Calculated properties

At the rigid-ion Morse (force field) level, the (0001) surface of magnesium metagermanate ilmenite (9.3 Å film) shows a surface formation energy of 1.23 J m-2.
According to DFT-PBE, the (0001) surface of hexagonal La3Y (space group P6_3/mmc, #194) (9.0 Å film) has a surface formation energy of 0.81 J m-2.
According to PET-OMAD-S (machine-learned potential), the (100) surface of orthorhombic ruthenium diboride (5.7 Å film) has a surface formation energy of 2.76 J m-2.
According to DFT (LDA), the (10-10) surface of hexagonal Sc2Al (space group P6_3/mmc, #194) (12.6 Å film) (remark: doubtful: it includes the strain energy of another functional's geometry) has a surface formation energy of 1.73 J m-2.
According to DFT-PBE, the (110) surface of rock-salt InN (space group Fm-3m) (6.6 Å film) has a surface formation energy of 1.41 J m-2.
According to DFT-PBE, the (010) surface of monoclinic Ag2CuSn (space group P2_1/m, #11) (6.9 Å film) (remark: doubtful: it includes the strain energy of another functional's geometry) has a surface formation energy of 0.74 J m-2.
At the DFT-PBEsol level, the (010) surface of monoclinic Bi3SbSeTe5 (space group Cm, #8) (8.6 Å film) shows a surface formation energy of 0.41 J m-2.
According to MACE-MPA-0 (machine-learned potential), the (010) surface of orthorhombic CdCoF4 (space group Cmmm, #65) (3.5 Å film) has a surface formation energy of 0.44 J m-2.
At the WC level, the (001) surface of tetragonal Ti2Cu (space group I4/mmm, #139) (21.2 Å film) (remark: doubtful: it includes the strain energy of another functional's geometry) shows a surface formation energy of 2.77 J m-2.
According to SevenNet-0 (machine-learned potential), the (110) surface of cubic ruthenium oxide (space group Pa-3, #205) (5.1 Å film) has a surface formation energy of 1.52 J m-2.
At the DFT-r2SCAN level, the (100) surface of umangite (Cu3Se2) (9.4 Å film) (remark: doubtful: it includes the strain energy of another functional's geometry) shows a surface formation energy of 1.09 J m-2.
According to PET-OMat-S (machine-learned potential), the (001) surface of AgCu (space group P4/nmm) (21.5 Å film) has a surface formation energy of 0.87 J m-2.
According to DFT-PBEsol, the (111) surface of vacancy-ordered double perovskite rubidium hexachlorotitanate(IV) (22.8 Å film) has a surface formation energy of 0.07 J m-2.
At the DFT-PBEsol level, the (100) surface of tetragonal HfVNiSi2 (space group I-4m2, #119) (7.5 Å film) shows a surface formation energy of 2.19 J m-2.
According to DFT-PBEsol, the (11-20) surface of LiAgCl2 (space group R3m) (8.0 Å film) has a surface formation energy of 0.14 J m-2.
At the DFT-r2SCAN level, the (101) surface of tetragonal Hf2N2O (space group I4/mmm, #139) (3.7 Å film) shows a surface formation energy of 1.12 J m-2.
According to MACE-MPA-0 (machine-learned potential), the (10-10) surface of hexagonal tantalum mononitride (space group P6_3/mmc, #194) (5.1 Å film) has a surface formation energy of 1.86 J m-2.
According to WC, the (110) surface of RhCoAl2 (space group P4/mmm) (6.2 Å film) (remark: doubtful: it includes the strain energy of another functional's geometry) has a surface formation energy of 2.29 J m-2.
Measurements on Si (Fd-3m) find a surface energy of 1.23 J/m² ({111} implied). According to SCC-DFTB (tight binding), the (001) surface of beta-tin Si (space group I41/amd) (8.6 Å film) has a surface formation energy of 1.10 J m-2.
In experiments on the (110) surface of GaAs (F-43m), the surface energy is 0.87 J/m² ((110) face, fracture energy, fracture experiments). At the MACE-MPA-0+D3(BJ) (machine-learned potential) level, the (110) surface of zinc-blende gallium(III) arsenide (space group F-43m, #216) (6.1 Å film) shows a surface formation energy of 0.83 J m-2.
At the PET-OMAD-S (machine-learned potential) level, the (11-20) surface of TaInSe2 (space group P-6m2) (6.8 Å film) shows a surface formation energy of 0.90 J m-2.
As measured, SiC (phase not stated) has a mean surface energy of 2.8 J/m² (ceramic). According to RPBE, the (010) surface of monoclinic carborundum (space group Cm, #8) (4.3 Å film) (remark: doubtful: it includes the strain energy of another functional's geometry) has a surface formation energy of 0.79 J m-2.
At the MS2 level, the (11-20) surface of hexagonal niobium monophosphide (space group P-6m2, #187) (8.2 Å film) (remark: doubtful: it includes the strain energy of another functional's geometry) shows a surface formation energy of 2.56 J m-2.
According to PBEsol+D3(BJ), the (010) surface of orthorhombic LiBC5 (space group Amm2, #38) (3.8 Å film) (remark: doubtful: it includes the strain energy of another functional's geometry) has a surface formation energy of 4.14 J m-2.
According to DFT (LDA), the (010) surface of orthorhombic dinickel germanide (5.7 Å film) (remark: doubtful: it includes the strain energy of another functional's geometry) has a surface formation energy of 2.00 J m-2.
At the DFT-PBEsol level, the (11-20) surface of hexagonal ordered Hf0.5Zr0.5N (space group P-6m2, #187) (6.3 Å film) shows a surface formation energy of 2.79 J m-2.
According to DFT-r2SCAN, the (010) surface of orthorhombic HfPtSi2 (space group Pmc2_1, #26) (13.6 Å film) (remark: doubtful: it includes the strain energy of another functional's geometry) has a surface formation energy of 2.63 J m-2.
According to RPBE, the (11-20) surface of rhombohedral BeGeAs2 (space group R3m, #160) (3.8 Å film) has a surface formation energy of 0.50 J m-2.
At the revPBE level, the (11-20) surface of rhombohedral iron platinum (space group R-3m, #166) (9.4 Å film) (remark: doubtful: it includes the strain energy of another functional's geometry) shows a surface formation energy of 1.71 J m-2.
According to MACE-MPA-0 (machine-learned potential), the (100) surface of tetragonal LaAgCoGe2 (space group I-4m2, #119) (4.2 Å film) has a surface formation energy of 0.92 J m-2.
According to SevenNet-l3i5 (machine-learned potential), the (001) surface of W2MoSi6 (space group C222) (19.9 Å film) has a surface formation energy of 1.36 J m-2.
At the EAM (force field) level, the (100) surface of tetragonal PdAg3 (space group I4/mmm, #139) (6.2 Å film) shows a surface formation energy of 1.10 J m-2.